HfO2/SiO2/strained-Si0.75Ge0.25(001) stack (Si in-plane lattice parameter), added F atom (bonded to 1 Si at 1.60 Å; 0.4 Å into the amorphous SiO2 from the Si0.75Ge0.25/SiO2 interface at the channel's upper face) at a Si dangling bond (backed by one Ge, one O and one Si) with added F (charge 0; 0.2 Å into the Si0.75Ge0.25 from the Si0.75Ge0.25/SiO2 interface at the channel's upper face) in a stack | HSE06 (remark: one small model of the interface; the alloy is an ordered stand-in) | intrinsic-atomic-orbital (IAO) charge of F (ground state) -0.54 e